[r2SCAN+U+rVV10] CrI₆Rb₂ [Fm3̄m]: magnetic moment per atom = 0.00 Bohr magnetons per atom
[r2SCAN+U+rVV10] Ag5NiCl12 [C2/m]: magnetic moment per atom = 0.06 Bohr magnetons per atom
[r2SCAN+rVV10] AuCl₆CuRb [P1]: magnetic moment per atom = 0.11 Bohr magnetons per atom
[r²SCAN] MnZrS3 [P21/m]: magnetic moment per atom = 0.00 Bohr magnetons per atom